Simulation summary

When gaseous GaCl2(dmp) (name: dichloro(3-dimethylaminopropyl)gallium) is calculated with G0W0@ωB97X-D3(BJ)//ωB97X-D3(BJ) (remark: not checked against measurements), the electron binding energy of occupied level 8, numbered downward from the highest with degenerate levels taken together is 12.8 eV, the electron binding energy of occupied level 9, numbered downward from the highest with degenerate levels taken together is 13.6 eV, the electron binding energy of occupied level 10, numbered downward from the highest with degenerate levels taken together is 14.1 eV, the electron binding energy of occupied level 11, numbered downward from the highest with degenerate levels taken together is 14.4 eV, the electron binding energy of occupied level 12, numbered downward from the highest with degenerate levels taken together is 15.1 eV and the electron binding energy of occupied level 13, numbered downward from the highest with degenerate levels taken together is 15.8 eV. We ran G0W0@ωB97X-D3(BJ)//ωB97X-D3(BJ) on gaseous SnMe3(OAc) (name: (acetato)trimethyltin) (remark: not checked against measurements) and found that its electron binding energy of occupied level 8, numbered downward from the highest with degenerate levels taken together is 14.1 eV, its electron binding energy of occupied level 9, numbered downward from the highest with degenerate levels taken together is 14.3 eV, its electron binding energy of occupied level 10, numbered downward from the highest with degenerate levels taken together is 14.8 eV, its electron binding energy of occupied level 11, numbered downward from the highest with degenerate levels taken together is 15.7 eV, its electron binding energy of occupied level 12, numbered downward from the highest with degenerate levels taken together is 16.0 eV and its electron binding energy of occupied level 13, numbered downward from the highest with degenerate levels taken together is 18.4 eV. When gaseous AlMe3(C2H4) (name: (ethylene)trimethylaluminium) is calculated with G0W0@ωB97X-D3(BJ)//ωB97X-D3(BJ) (remark: not checked against measurements), the electron binding energy of occupied level 8, numbered downward from the highest with degenerate levels taken together is 15.7 eV, the electron binding energy of occupied level 9, numbered downward from the highest with degenerate levels taken together is 17.1 eV, the electron binding energy of occupied level 10, numbered downward from the highest with degenerate levels taken together is 20.4 eV, the electron binding energy of occupied level 11, numbered downward from the highest with degenerate levels taken together is 21.4 eV and the electron binding energy of occupied level 12, numbered downward from the highest with degenerate levels taken together is 25.5 eV.